Calculated properties

In2Se3 monolayer (α-In2Se3 type), uniform polarization reversal at fixed lattice; HSE06 on r2SCAN+rVV10 geometries (remark: not checked against measurements; not at this method's own saddle); switching barrier: 75.16 meV per 5-atom cell
gaseous RuH2F2, name: difluorodihydridoruthenium; binary-encounter-Bethe (BEB) theory on Hartree-Fock orbitals with an ωB97M-V threshold (remark: not checked against measurements; Hartree-Fock's electronic state may differ from DFT's); maximum total electron ionization cross section σ_max: 6.90 Å²; electron ionization (EI) cross-section peak energy: 104 eV
NF3 adsorbed on fluorinated monoclinic ZrO2(-111), with 18.0 F per nm², coverage 0.75 per nm², intact; rev-vdW-DF2//r2SCAN+rVV10 (remark: not checked against measurements; the surface is metastable, as it has a lower form); Ead (negative values indicate attraction to the surface): -0.19 eV
TiN(111), with a full layer of NH in the places of the next N, (dimethylamino)trimethylsilane adsorbed, 0.93 nm² cell, gas at 10 Pa; transition-state theory on r2SCAN+rVV10 (remark: not checked against measurements); log10(equilibrium coverage) of the molecularly adsorbed species at 250 °C, as a fraction of sites and with reactions neglected: -7.9
a free-standing (01-12) film of 8 cation layers cut from α (corundum, R-3c) Al2O3, indexed on a 4.8 × 4.8 × 13.0 Å cell, bare; r2SCAN+rVV10 (remark: not checked against measurements); average Bader charge per cation in cation layer 1 from each surface, both sides averaged: 2.50 e; average Bader charge per cation in cation layer 2 from each surface, both sides averaged: 2.51 e; average Bader charge per cation in cation layer 3 from each surface, both sides averaged: 2.52 e; average Bader charge per cation in cation layer 4 from each surface, both sides averaged: 2.52 e
the aqueous oxidation of the Si-C bond of SiF3-CH3 (a cluster model of a low-k organosilicate) by H2O2 with F⁻, 3 further explicit waters, etchant at 1 mol/L, its parts already together, multistep oxidation; PBE0-D3(BJ)/SMD//B3LYP-D4 (remark: this method missed its lab check); activation free energy at 25 °C (largest rise from the reactants or any earlier minimum, on or off the pathway): 128.1 kJ mol⁻¹; log₁₀(k_TST/s⁻¹) per bond (25 °C, [preassociated etchant] = 1 M): -9.6
InGaZnO4 (amorphous, quench rate = 3 K/ps), O atom (bonded to 1 In, 2 Ga and 1 Zn; 3.53 Å from the defect) at interstitial H (charge -1; as a hydroxyl; nearest metals Ga at 2.4 Å, Ga at 2.5 Å, Zn at 2.5 Å, Ga at 2.8 Å and In at 2.8 Å); LAK on r2SCAN geometries (remark: such values missed their lab check; a learned potential made the glass; the structure isn't a minimum in HSE06; metals trap two of the electrons, and in HSE06 such forms are almost never as stable as charge +1; includes a lasting rearrangement of the glass); ¹⁷O quadrupolar coupling constant C_Q: -3.96 MHz
aqueous conversion of [La(NH3)(OH)(H2O)7]²⁺ (tricapped trigonal prismatic, singlet) to [La(NH3)(OH)(H2O)5]²⁺ (pentagonal bipyramidal, singlet), water gained or lost referenced to the liquid; PBE0-D3(BJ)/SMD//B3LYP-D4 with no outer waters (remark: not checked against measurements); Gibbs energy change under standard-state conditions at 25 °C: -10.9 kJ mol⁻¹